{"formula": "InGa₂Al₄N₇", "sg": "R3m", "case": "V_N[0] defect (site 4 of 7), 42-atom host supercell, chemical potentials taken from the elemental phases", "xc": "HSE06", "remark": "doubtful: it includes the strain energy of another functional's geometry", "formation enthalpy [eV]": 4.77}
{"formula": "Fr₃As (0001) surface", "sg": "P6₃/mmc", "case": "d_slab = 17.0 Å", "xc": "HSE06", "density of electronic states g(E) within roughly 0.2 eV on either side of the Fermi level [states/eV per atom]": 0.558}
{"formula": "Ru₅Si₃", "sg": "P6₃/mcm", "case": "Ru_Si[0] defect, periodic cell with 32 atoms", "xc": "HSE06", "density of electronic states g(E) within roughly 0.4 eV on either side of the Fermi level [states/eV per atom]": 0.474}
{"formula": "Nb₄O₅", "sg": "P4₂/nmc", "xc": "r2SCAN+SOC", "density of electronic states g(E) within roughly 0.4 eV on either side of the Fermi level [states/eV per atom]": 0.292}
{"formula": "Si2GeSn", "sg": "P-3m1", "case": "neutral Si-on-Sn antisite, 32-atom cell", "xc": "HISS", "calculated widest gap in the density of states around E_F [eV]": 0.824, "calculated ε(lowest unoccupied) − ε(highest occupied) [eV]": 0.824}
{"formula": "Sr₅Ca", "sg": "Pmmn", "case": "Ti_Ca defect, 1/4 substitution", "xc": "r2SCAN", "remark": "doubtful: the moment doesn't fit the electron count, so bands are partly filled on this k-mesh", "total spin magnetic moment of the cell [μ_B]": 9.753, "maximum local spin moment [μ_B]": 2.833}
{"formula": "Na2IrO4", "sg": "C2/m", "xc": "TASK", "calculated energy band gap [eV]": 0.00}
{"formula": "RuNiCu₂ (112̄0) surface", "sg": "R3m", "case": "d_slab = 5.1 Å", "xc": "r2SCAN", "remark": "doubtful: the cells may be in different spin or electronic states, so their differences needn't come from the stated change", "surface energy σ [J/m^2]": 2.30}
{"formula": "ScZrZn₂ (1 1 0) surface", "sg": "P4/mmm", "case": "d_slab = 4.6 Å", "xc": "HSE06", "remark": "doubtful: it includes the strain energy of another functional's geometry", "surface energy σ [J/m^2]": 1.67}
{"formula": "Zr₂Ni₂Ag (1 0 0) surface", "sg": "P4/mbm", "case": "d_slab = 10.5 Å", "xc": "PBEsol", "surface energy σ [J/m^2]": 2.10}
{"formula": "Mg2SiTe4", "sg": "I-42m", "xc": "MS-B86bl", "calculated widest gap in the density of states around E_F [eV]": 1.959, "calculated ε(lowest unoccupied) − ε(highest occupied) [eV]": 1.959}
{"formula": "LaIrSn₃", "sg": "I4mm", "xc": "optPBE-vdW", "density of electronic states g(E) within roughly 0.2 eV on either side of the Fermi level [states/eV per atom]": 0.356}
{"formula": "Au₄Cu (1 0 1) surface", "sg": "I4/mmm", "case": "d_slab = 11.3 Å", "xc": "r2SCAN+D4", "calculated energy band gap [eV]": 0.00}
{"formula": "W₂Mo₃S₁₀", "sg": "Cm", "case": "nanosheet, number of layers: 2", "xc": "N12", "remark": "doubtful", "VBM depth below vacuum [eV]": 5.27}
{"formula": "CoNi3Cu2", "sg": "P-3m1", "case": "(0001) surface, 6.1 Å film", "xc": "PBEsol", "work function Φ [eV]": 5.31}
{"formula": "Zn₄Sn₄AsP₅Sb₂", "sg": "P1", "xc": "PBEsol", "atomic volume [Å³ per atom]": 24.6}
{"formula": "Ta₄WRu (1 1 0) surface", "sg": "P4/mmm", "case": "d_slab = 4.5 Å", "xc": "r2SCAN", "calculated energy band gap [eV]": 0.00}
{"formula": "AuAg (1 1 0) surface", "sg": "Pmma", "case": "d_slab = 12.2 Å", "xc": "HSE06", "work function Φ [eV]": 4.53}
{"formula": "HgZn₅Se₆", "sg": "P1", "case": "Hg_Zn[0] defect (site 1 of 5), 24-atom host supercell, chemical potentials taken from the elemental phases", "xc": "r2SCAN+D3(BJ)-ATM", "formation enthalpy [eV]": 1.29}
{"formula": "Mg2Cd2ZnS5", "sg": "Imm2", "case": "As substituting for S (site 5 of 5), 1 in 15", "xc": "HSE06", "remark": "doubtful: it includes the strain energy of another functional's geometry", "substitution energy [eV]": 3.06}
{"formula": "Ir₂Pt", "sg": "I4/mmm", "case": "Ni_Pt defect, 1/9 substitution", "xc": "r2SCAN", "substitution energy [eV]": -0.09}
{"formula": "Rb₂TlBr₃ (0 1 0) surface", "sg": "Immm", "case": "d_slab = 10.1 Å", "xc": "HSE12", "VBM depth below vacuum [eV]": 6.33}
{"formula": "InAl₅ (1 1 0) surface", "sg": "P4/mmm", "case": "d_slab = 10.4 Å", "xc": "LDA", "work function Φ [eV]": 4.32}
{"formula": "CdHg₃Se₄", "sg": "I4̄2m", "case": "Bi_Se defect, 1/16 substitution", "xc": "PBEsol", "remark": "doubtful: the moment doesn't fit the electron count, so bands are partly filled on this k-mesh", "total spin magnetic moment of the cell [μ_B]": 0.749, "maximum local spin moment [μ_B]": 0.170}